BeCd3Zn2Te6 (space group P1), neutral Zn vacancy (site 1 of 2), 24-atom cell by hybrid DFT (HSE06) -> calculated widest DOS gap near the Fermi level E_F 1.854 eV, calculated E_gap (HOMO-LUMO) 0.000 eV